[ωB97X-D3(BJ)] gaseous AsO(OH)2⁺, singlet, cation of: dihydroxooxoarsenic: shortest As-O distance (center to ligand) = 1.578 Å, longest As-O distance (center to ligand) = 1.674 Å, smallest O-As-O angle = 101 degrees, largest O-As-O angle = 129 degrees
[ωB97X-D3(BJ)] gaseous As(OH)2, name: dihydroxoarsenic: shortest As-O distance (center to ligand) = 1.771 Å, longest As-O distance (center to ligand) = 1.795 Å, O-As-O angle = 95 degrees